We ran r²SCAN on Ba2Cr5S10 (P-1) and found that its mean Bader charge (Ba) is 1.56 e, its mean Bader charge (Cr) is 1.39 e and its mean Bader charge (S) is -1.01 e.
We ran r²SCAN on ScHfP₂ (I4₁/amd, no. 141) and found that its interband ε2 (0.5 eV) is 25, its interband ε2 (0.75 eV) is 9.2, its interband ε2 (1 eV) is 6.6, its interband ε2 (1.25 eV) is 6.1, its interband ε2 (1.5 eV) is 6.2 and its interband ε2 (2 eV) is 7.1.